Calculated properties

Crystal & Space group & System & Functional & Remark & Result \\
\hline
AlN(10-10), with one NH2 on each top Al and one H on each top N & - & band of the antisymmetric N-H stretch of hydrogen-bonded NH2 bonded to Al (2 modes per cell) at the reacting site after the step N-H* + N-Hf(NH2)3* → (N)2Hf(NH2)2* + NH3 (earlier: HfCl4 binds at N-H and loses Cl as HCl, then NH3 replaces the grafted group's Cl with NH2, releasing HCl (three times)), 0.9 nm² cell & DFT (PBEsol) & the product may have lower forms & harmonic freq. (intensity-weighted avg.) 3488 cm-1 \\
ZnEt2 adsorbed on bare monoclinic WO3(001) & - & coverage 0.92 × 10¹⁴ cm⁻², molecular state & RPBE-D3//r²SCAN+rVV10 & not checked against measurements; the gap nearly closes, so it's sensitive to the cell and method; at best metastable, as a reacted form is lower in r2SCAN+rVV10 & electronic adsorption energy ΔE$_{ads}$, exothermic negative -0.92 eV \\
ordered ZnSe$_{0.25}$S$_{0.75}$ & #215 & B$_{S}$, ordered alloy & DD-RSH-CAM & - & acceptor ionization energy (0/-) 1.79 eV; (0/-) acceptor level below the conduction band 1.91 eV; (-/2-) double acceptor level above the valence band 3.05 eV; (-/2-) double acceptor level below the conduction band 0.66 eV \\
hydroxylated β-Ga2O3(010), with 5.8 terminal OH and 5.8 bridging OH per nm² & - & reaction OH* + EtOH → OEt* + H2O (surface group's replacement), 1.37 nm² cell & transition-state theory on ωB97M-V//r²SCAN+rVV10 & not checked against measurements; the barrier may be largely the molecule's release from another site; the products lie above the transition state & log10 of the rate in s⁻¹ per unoccupied site for gas-phase reactant at 1 Torr crossing the barrier at 200 °C 3.7; log10 of the rate in s⁻¹ per unoccupied site for gas-phase reactant at 1 Torr crossing the barrier at 300 °C 3.2; log10 of the rate in s⁻¹ per unoccupied site for gas-phase reactant at 1 Torr crossing the barrier at 400 °C 2.8; log10(k/s⁻¹) from the adsorbed state at 100 °C 3.0; log10(k/s⁻¹) from the adsorbed state at 200 °C 5.1; log10(k/s⁻¹) from the adsorbed state at 300 °C 6.4 \\
net reaction PtF$_{6}$(gas) + 3 CH$_{3}$CH(CH$_{3}$)OH(gas) → Pt(solid) + 3 CH$_{3}$C(CH$_{3}$)O(gas) + 6 HF(gas) & - & - & rev-vdW-DF2 & this method missed its lab check, putting depositions too far uphill & E$_{elec}$(products) − E$_{elec}$(reactants) -6.38 eV; reaction free energy at 200 °C with each gas at 1 bar -10.33 eV; reaction free energy at 300 °C with each gas at 1 bar -11.08 eV; reaction free energy at 400 °C with each gas at 1 bar -11.83 eV \\
gas-phase protolysis MoCp2Cl2 + HI → MoCp2ClI + HCl & - & - & ωB97X-D3(BJ) & - & r(Mo–I) for the bond formed in the first product 2.76 Å; Mayer bond order (MBO) of the newly formed Mo–I bond in the first product 0.98; Hirshfeld charge q(Mo) in the first product 0.46 e; distance between the newly bonded H and Cl atoms in the second product 1.28 Å; MBO(H–Cl) for the new bond in the second product 0.99 \\
reaction HI* → H* + I* on Rh(111) precovered with 1.3 hfac per nm² & - & 1.57 nm² cell, hfac: hexafluoroacetylacetonate & rev-vdW-DF2 & the saddle is mainly another motion than the bond's breaking & length of the breaking I-H bond in the transition state 1.71 Å; magnitude of the imaginary frequency at the transition state in the rigid-slab approximation 455 cm-1; net Bader charge of the adsorbate at the transition state 0.33 e; zero-point vibrational energy correction to the forward reaction barrier -0.04 eV \\
saddle point of the gas-phase protolysis reaction MoOCl3 + (CH3)2NNH2 → MoO(CH3N(CH3)NH)Cl2 + HCl & - & doublet pathway & ωB97X-D3(BJ) & - & forming H–Cl bond length 1.58 Å; Mayer bond order of the developing hydrogen–chlorine bond 0.54 \\
amorphous In-Ga-Zn-O (In:Ga:Zn = 2:3:1) & - & 102 O atoms, pristine, quenched model 3 & LAK on r²SCAN geometries & such values missed their lab check; a learned potential made the glass & average absolute nuclear quadrupole coupling constant C_Q of ¹⁷O across all sites 3.68 MHz; mean absolute ¹⁷O quadrupolar coupling constant C_Q over the 62 sites coordinated by 3 metal atoms 4.46 MHz; mean absolute ¹⁷O quadrupolar coupling constant C_Q over the 39 sites coordinated by 4 metal atoms 2.48 MHz \\
amorphous Ga-Zn-O with Ga:Zn = 2:1 & - & O atom (bonded to 3 Ga; 2.96 Å from the defect) at an O vacancy (charge 0; the missing O was bonded to 2 Ga and 1 Zn; nearest metals Ga at 1.7 Å, Zn at 1.7 Å, Ga at 2.4 Å, Ga at 3.2 Å and Ga at 3.5 Å) & HSE06 on r²SCAN geometries & such values missed their lab check; a learned potential made the glass & C_Q(¹⁷O) 5.62 MHz \\
magnesium oxide & #225 & N$_{O}$–Na$_{Mg}$ pair, charge -1, spin 1/2, about C4v symmetry, nucleus: O with 5 Mg at 2.00 to 2.09 Å and 1 Na at 2.22 Å, 3.11 Å from the atom with the most spin, mean of 4 alike & r²SCAN on HSE06 geometries & - & nuclear quadrupole coupling constant of ¹⁷O 1.25 MHz; local spin population from Voronoi analysis 0.012 electrons \\
amorphous In-Ga-O with In:Ga = 1:5 & - & O atom (bonded to 3 Ga at 1.84 to 2.02 Å), pristine, quenched model 7 & r²SCAN with semicore states & such values missed their lab check; a learned potential made the glass & C_Q(¹⁷O) 4.68 MHz \\
gas-phase ligand exchange Rh(EtCp)(cod) + Al(CH3)3 → Rh(CH3)(cod) + Al(EtCp)(CH3)2 & - & cod: 1,5-cyclooctadiene & ωB97X-D3(BJ) & - & ΔS of reaction at 1 bar and 298 K 22.9 J/(mol K); vibrational zero-point term in Δ$_{r}$H -0.5 kJ mol⁻¹ \\
α-alumina & - & C$_{Al}$–Si$_{Al}$ pair, charge -1, spin 1/2, about C1 symmetry, nucleus: O with 1 Si at 1.63 Å and 2 Al at 1.84 to 1.85 Å, 2.48 Å from the atom with the most spin & PBEsol on HSE06 geometries & - & isotropic ¹⁷O HFCC -6.68 MHz; ¹⁷O anisotropic HFCC A$_{aniso}$ (A∥ = A$_{iso}$ + 2A_aniso) -3.68 MHz; nuclear quadrupole coupling constant of ¹⁷O 4.36 MHz; local spin population from Voronoi analysis 0.020 electrons \\
V_O carrying 2 extra H atoms near the Al$_{2}$O$_{3}$/Al$_{0.25}$Ga$_{0.75}$N(0001) heterointerface & - & Al$_{2}$O$_{3}$/Al$_{0.25}$Ga$_{0.75}$N interface #1 (Ga-polar, (0001)), 0.8 Å on the amorphous Al$_{2}$O$_{3}$ side & hybrid DFT (HSE06) & one site in one model; the passivant doesn't stay bonded at the defect; its depth differs with its charge; this method missed its lab check & isotropic Ga-69 hyperfine coupling constant of the atom with the largest spin density, charge state +3 2410.5 MHz \\
amorphous InGaZnO4 & - & Zn atom (bonded to 4 O and 1 H; to 5 O without the defect; 1.75 Å from the defect) at an O vacancy with one H 2.6 Å away (charge -1; as H on metal; the missing O was bonded to 1 In, 1 Ga and 1 Zn; the metals nearest to the vacant site are In at 1.5 Å, Ga at 1.6 Å, Ga at 2.6 Å, Ga at 3.5 Å and Ga at 3.6 Å) & DFT (r2SCAN) & not checked against measurements; a learned potential made the glass; the structure isn't a minimum in HSE06; metals trap two of the electrons, and in HSE06 such forms are almost never as stable as charge +1; without the cell's charged background, about 0.2 eV higher per unit of positive charge; with the core hole its sign may differ & initial-state Zn 1s core-level shift (CLS) from the mean Zn binding energy in the defect-free film 0.39 eV; change in the atom's initial-state Zn 1s binding energy on introducing the defect 0.27 eV \\